Simulation summary

Sr3AlO (space group Pm-3m) | DFT-r2SCAN | site magnetic moment (max.) 0.29 Bohr magnetons | Js 0.00 T | Fermi-level spin polarization magnitude 0.00 % | energy of the lowest non-ferromagnetic order relative to the ferromagnetic state -11 meV per magnetic atom
LaScSi (space group I4/mmm) | Meep, on r2SCAN | WGP extinction ratio at 365 nm 24.0 dB | WGP transmission T (λ = 365 nm) 65 %